First-principles data

At the DFT (PBEsol) level, neutral antisite Ir on the Zn sublattice (14-fold site) in Ir₄Zn₃Si in I4/mmm (32-atom cell) shows a D(E) averaged from about 0.4 eV below to about 0.4 eV above E_F of 0.350 states/eV per atom.
At the r2SCAN+SOC level, a Ta substitutional on W (10-fold site) in WAl₄ in Cm (1 in 6) shows a D(E) averaged from about 0.4 eV below to about 0.4 eV above E_F of 0.296 states/eV per atom.
At the DFT (PBEsol) level, Mn substituting for Fe in NbFeRh6 in P4/mmm (1 in 4) shows a D(E) averaged from about 0.4 eV below to about 0.4 eV above E_F of 0.876 states/eV per atom, a spin polarisation in the vicinity of the Fermi level of 14.58 %, a total spin moment per cell of 13.88 μ_B and a maximum atom-resolved spin moment of 3.226 μ_B.
At the r2SCAN+D3(BJ)-ATM level, neutral antisite Cu on the Al sublattice (next to 4 Al and 8 Cu) in Cu₇GaAl₄ in P1̄ (24-atom cell) shows a D(E) averaged from about 0.4 eV below to about 0.4 eV above E_F of 0.221 states/eV per atom.
According to r2SCAN meta-GGA, N substituting for C (site 3 of 8) in Ta3Si5C8 in P3m1 (3.12% N) has a D(E) averaged from about 0.4 eV below to about 0.4 eV above E_F of 0.277 states/eV per atom.
At the HSE03 level, a neutral Si-site vacancy (9-fold site) in Zr₃Ru₂Si₄ in C2/m (27-atom cell) shows a D(E) averaged from about 0.4 eV below to about 0.4 eV above E_F of 0.432 states/eV per atom.
According to HSE12s, a neutral Sc-site vacancy in ScPt₄Al₃ in R3̄m (32-atom cell) has a D(E) averaged from about 0.4 eV below to about 0.4 eV above E_F of 0.278 states/eV per atom.
According to DFT-LDA, neutral antisite Ti on the Ni sublattice in Ti₃MoNi₂ in P4/mmm (24-atom cell) has a D(E) averaged from about 0.4 eV below to about 0.4 eV above E_F of 1.143 states/eV per atom.